formula  symmetry  system  functional  remark  isotropic hyperfine coupling constant a_iso for ¹¹⁵In [MHz]  b(¹¹⁵In) (A∥ = a + 2b) [MHz]
bixbyite In2O3  Ia-3  N on O's site next to Zn on In's site, charge +3, spin 1/2, on the In site with 6 O at a mean 2.19 Å, about C1 symmetry, nucleus: In with 6 O at 2.10 to 2.24 Å, 3.03 Å from the atom with the most spin  HSE06  the isotropic part lacks core polarization  104  6.44
InGaZnO4  P2/m, No. 10  oxygen divacancy, Ga and Zn ordered in rows, charge +1, spin 1/2, on the O site with 3 In and 1 Zn at a mean 2.12 Å and the O site with 3 In and 1 Zn at a mean 2.12 Å, about C2h symmetry, nucleus: In with 5 O at 2.12 to 2.20 Å, with the most spin, mean of 2 alike  HSE06  this charge is never the stable one; the isotropic part lacks core polarization  1145  32.3